{"formula": "freestanding (111)-oriented film of R3-phase HfO₂ (5 cation layers thick)", "case": "indexed on a 5.1 × 5.1 × 5.1 Å cell, 1×2 cell, with 1 × (O²⁻ added on the positive face and O²⁻ taken off on the negative face) per 88 Å² cell, faces named by its polarization as cut", "xc": "LDA on r²SCAN+rVV10 geometries", "remark": "not checked against measurements; the film left that phase as it relaxed, and what it became depends on the search; rough, as the bare film leaves this phase", "energy change from the bare film (per pair of charges put on the faces, negative if favorable) [eV]": -1.031}
{"formula": "free-standing (001) slab of polar orthorhombic (Pca21) ZrO₂ with 6 cation layers", "case": "polar axis along c, 1×2 cell, F⁻ adsorption on the positive face and F-for-O substitution on the negative face, 1 of each per 53 Å² cell", "xc": "r²SCAN on r²SCAN+rVV10 geometries", "remark": "not checked against measurements; includes the effect of the field from its faces' net charge; rough, as the bare film leaves this phase", "energy change from the bare film (per pair of charges put on the faces, taking up HF and giving off H2O, negative if favorable) [eV]": -1.731}